- Ti4MnIr5 (space group P4/mmm): r2SCAN unscreened Drude plasma energy 4.57 eV, smallest principal value of unscreened ħω_p 2.08 eV, lowest plasmon energy 20.89 eV, solar absorptance at zero transmittance 44 %, T_lum (film thickness 10 nm) 18 %, hyperbolic spectral bandwidth Δ(ħω) 0.00 eV
- ZrSc6Y (space group P-6m2, no. 187): r2SCAN unscreened Drude plasma energy 2.43 eV, smallest principal value of unscreened ħω_p 1.73 eV, lowest plasmon energy 7.81 eV, Q_LSP (−ε′/ε″) at 633 nm 0.01, solar absorptance at zero transmittance 44 %, T_lum (film thickness 10 nm) 23 %